BeAl27C20As (space group Cm) was studied in SCAN, where its total magnetic moment per atom equals 0.00 μ_B/atom.
cubic neodymium manganese oxide Nd₂Mn₂O₇ (space group Fd3̄m) was studied in a learned potential, on a structure that the potential relaxed and DFT didn't, where its MLIP-relaxed volume (no DFT relaxation) equals 11.66 A^3/atom, its energy of formation ΔEf from a machine-learned interatomic potential at the geometry optimized with that potential rather than DFT equals -2.796 eV/atom and its MLP-predicted formation energy with respect to competing phases for a structure relaxed by the MLP only, without DFT equals 3 meV atom⁻¹.